Simulation summary

formula; space group; system; functional; remark; result
SiMe3(OH) adsorbed on bare TiN(100); -; molecular adsorption, coverage 0.86 nm⁻²; r²SCAN+rVV10; -; "deformation energy of the surface 0.05 eV; deformation energy of the adsorbate 0.07 eV; interaction energy of the deformed adsorbate and surface -1.18 eV; nonlocal dispersion term of the adsorption energy -0.43 eV"
interfacial Si in the Rh(111)/Ta-TaN(0001) coincidence interface (Ta-terminated TaN, WC structure type); -; solute occupying an Rh site 3.3 Å from the interface plane, one per 1.00 nm², surface cells matched 16:13, rotated by 13.9°, TaN strained 1.5% and 1.5%; DFT (r2SCAN); "not checked against measurements; an idealized interface, with no sites tried inside the TaN"; segregation energy from a substitutional site in bulk Rh (negative if bound) 0.07 eV
rutile SnO2; P42/mnm; C on O's site, charge +4, C relaxed off the site, like an interstitial beside a vacancy, no free-carrier scattering, averaged over directions; HSE06 (partly with r²SCAN force constants) + T-matrix and Boltzmann transport; "the same calculation in r2SCAN missed its lab check on dopants that give free carriers; the defect's scattering is probably a little low; rough, as a distortion around the defect is nearly unstable"; "threshold defect concentration (lowering the lattice thermal conductivity at 300 K by 10%) 4e+18 cm⁻³; threshold defect concentration (lowering the lattice thermal conductivity at 300 K by 50%) 5.6e+19 cm⁻³"
Nd-doped tetragonal (P42/nmc) ZrO2 with Nd on 6.25% of cation sites and compensating vacancies on 1.56% of O sites; -; +2% biaxial strain relative to the polar phase's (001) plane, lowest-energy orientation for this phase, one Zr30Nd2O63 SQS cell; r²SCAN+rVV10; "not checked against measurements; the tetragonal cell is distorted, and is tetragonal only on average; 4f levels left out"; calculated band gap (counting any defect levels) 4.26 eV